Computed values

adsorbate-free β-Si3N4(0001), surface N atom (bonded to 3 Si; 1.7 Å below the surface's top heavy atom; N-Si 1.73 Å; one of 3 alike) by PBEsol ΔSCF on r²SCAN+rVV10 geometries (remark: its lab check passed, but had no case like this; the surface is metastable, as it has a lower form) → core-level N 1s binding energy (from the vacuum level, calibrated to one measured line) 402.35 eV
amorphous SiO2 with 4.1 OH groups/nm², N atom (in a molecule with no bond to the surface; bonded to 2 C and Zr; one of 3 alike) of intact adsorbed ZrCp(NMe2)3, surface coverage 0.69 nm⁻² by HSE06 ΔSCF on r²SCAN+rVV10 geometries (remark: its lab check passed, but had no case like this; one small patch, and a learned potential made the glass; the surface is metastable, as it has a lower form; at best metastable, as a reacted form is lower) → core-level N 1s binding energy (from the vacuum level of the adsorbate-free surface, calibrated to one measured line) 403.46 eV